Task: estimate the PBE+U result for CsCoGaF6 (Imma).
Answer: average volume per atom 16 Å3/atom

Q: What does PBEsol give for Cu2InAlO4 (P2/m)?
A: The v_t (polycrystal) is 3.051 km/s and the elastic-constant Debye temperature T_D is 448.7 K.

Task: estimate the LDA result for AsSb3SeTe5 (Cm, monoclinic).
Answer: E_form 0.0 eV/atom

Task: estimate the LDA result for InPdNa (F-43m, cubic) (at p = 1.5 GPa).
Answer: N(E) within ~0.2 eV of E_F 0.363 states/eV per atom and mean Fermi velocity ⟨v_F⟩ 8.685 10⁵ m/s

Task: estimate the PBE result for Mg2ZrTiO6 (P4/mmm).
Answer: density ρ 3.717 g cm⁻³, mean nearest-neighbour distance 2.087 angstrom, a-axis length 3.998 angstrom, lattice parameter c 7.927 angstrom and ⟨d⟩ from the Mg site to its 12 NNs 2.825 angstrom

Task: estimate the HSE06@PBE result for a sheet of YInSe2Cl2 (remark: doubtful).
Answer: electron affinity (EA) 3.8 eV

Q: What does PET-OMat-S (machine-learned potential) give for HgSnS2 (P-4m2, tetragonal)?
A: The elastic constant C11 is 48.42 GPa, the elastic constant C12 is 34.60 GPa, the elastic constant C13 is 37.78 GPa, the elastic constant C33 is 45.59 GPa and the elastic constant C44 is -86.53 GPa.

Q: What does SevenNet-l3i5 (machine-learned potential) give for HgZnAsBr (P3m1, trigonal)?
A: The polycrystalline shear modulus in the Voigt-Reuss-Hill approximation is 7.79 GPa, the E_VRH is 20.12 GPa, the elastic constant C11 is 48.04 GPa, the elastic constant C12 is 21.04 GPa, the elastic constant C13 is 7.70 GPa and the elastic constant C33 is 12.76 GPa.